Computed values

rock-salt HfN [Fm-3m], (001) surface, 4.5 Å film | GGA-PBE | work function φ: 2.82 eV; vs measured: HfN (Fm-3m): work function 3.7 eV